An H atom (neighbours In at 1.72 Å (which has 4 O); nearest O at 2.46 and 2.97 Å) at interstitial H (charge -1; as H on metal; nearest metals In at 1.7 Å, Zn at 2.7 Å, In at 2.7 Å, Zn at 3.9 Å and Ga at 3.9 Å) in underdense amorphous InGaZnO4 of density 5.53 g/cm³ was studied in HSE06 on r²SCAN geometries (remark: such values missed their lab check, which had only other elements; a learned potential made the glass; usually not the lowest form at this charge; includes a lasting rearrangement of the glass), where its quadrupole coupling C_Q of ²H equals 0.056 MHz and its field-gradient asymmetry η equals 0.05.